Calculated properties

LiGdSn intermetallic in P6_3mc by DFT (r2SCAN) => nearest neighbours (Li–Sn) 2.72 Å, nearest neighbours (Li–Gd) 3.14 Å
InIBr2 in C2/m by r2SCAN+rVV10 shifted to the HSE06 gap => refractive index at 589 nm (at 34° from c) 2.12, refractive index at 589 nm (along b) 2.23, refractive index at 589 nm (at 50° from a) 2.23